Computed values

Rb4Sr4AsPBi2 (I4mm) / HSE06 hybrid DFT / calculated band gap Eg: 1.30 eV
gahnite (Al2O4Zn), -0.75% uniaxial strain along [111] / r2SCAN+D3(BJ) / εs: 8.4 [observed: unstrained Al2O4Zn (spinel, Fd-3m): static permittivity 8.5 (ceramic, microwave frequency)]
SnPtO4 (I41md) / DFT (PBEsol) (remark: without LO-TO splitting) / maximum zone-center phonon frequency (no LO-TO splitting): 767 1/cm
Ag5CaGa (I-4m2) / PET-OMAD-S (machine-learned potential) / elastic stiffness coefficient c44: 18.37 GPa / ν (Hill average): 0.365 / polycrystalline longitudinal elastic wave velocity vl: 3.686 km/s / polycrystalline transverse sound velocity: 1.699 km/s / elastic-constant Debye temperature TD: 215.7 K